Simulation summary

r2SCAN predicts that Al8Fe2Cr2Nd in Fmmm (remark: 4f moments left out) has a volume that the moments add of 6.08 % and a magnetic deformation of 1.33 %.